First-principles data

We ran HSE06+D3 on Bi2S2Te (R-3m) and found that its theoretical band gap is 1.8 eV.
We ran r²SCAN on a (11-20) slab of magnesium copper sulfide (MgCuS2) (P3m1) (7.6 Å thick film) and found that its theoretical band gap is 0.0 eV.